Calculated properties

SiH2OH(ads) on Mo3Si(110) with Si termination; rev-vdW-DF2; nearest surface Mo distance from adsorbate Si: 2.46 angstrom; shortest Si_ads–Si_surf distance: 2.54 angstrom; nearest surface Mo distance from adsorbate H: 1.80 angstrom; O–H bond distance in the adsorbate: 0.97 angstrom; O–Si bond distance in the adsorbate: 1.64 angstrom; longest Si-H bond length in the adsorbate: 1.76 angstrom